Computed values

low-density a-InGaZnO4 (ρ = 5.24 g/cm³), O atom (bonded to 1 In and 2 Ga; 3.68 Å from the defect) at interstitial H (charge -1; as H on metal; nearest metals Ga at 1.6 Å, Ga at 1.8 Å, Ga at 2.6 Å, Zn at 2.7 Å and Zn at 3.4 Å); r2SCAN (remark: such values missed their lab check; a learned potential made the glass; usually not the lowest form at this charge); nuclear quadrupole coupling constant C_Q of ¹⁷O: 3.19 MHz; quadrupolar asymmetry parameter η_Q: 0.22
amorphous InGaZnO_x (In/Ga/Zn molar ratio 2/1/1), O atom (bonded to 2 In and 2 Zn; 3.28 Å from the defect) at an O vacancy (charge +2; the missing O was bonded to 4 In; nearest metals In at 2.1 Å, In at 2.5 Å, In at 2.6 Å, In at 2.7 Å and Zn at 3.6 Å); HSE06 on r²SCAN geometries (remark: such values missed their lab check; a learned potential made the glass); nuclear quadrupole coupling constant C_Q of ¹⁷O: 2.56 MHz